DFT results

bare (110) face of RuAl, surface Ru atom (bonded to H, 6 Al and 4 Ru; 0.1 Å above the adsorbate-free surface's top heavy atom) beside reacted AlHMe2 (split into C2H6Al (on Ru) and H (on Ru)), adsorbate coverage of 1.00 per nm² by r2SCAN on r2SCAN+rVV10 geometries (remark: other products may be lower) => Bader charge of Ru (ground state) -1.60 e, Bader charge of Ru (with the core hole, counting its charge) -1.47 e
uncovered (0001) face of ruthenium, surface Ru atom (bonded to 9 Ru, and to Al and C of the adsorbate; 0.1 Å above the adsorbate-free surface's top heavy atom; one of 2 alike) beside intact adsorbed AlMe2Cl, adsorbate coverage of 0.99 per nm² by r2SCAN on r2SCAN+rVV10 geometries (remark: at best metastable, as a reacted form is lower) => Bader charge of Ru (ground state) -0.17 e, Bader charge of Ru (with the core hole, counting its charge) -0.39 e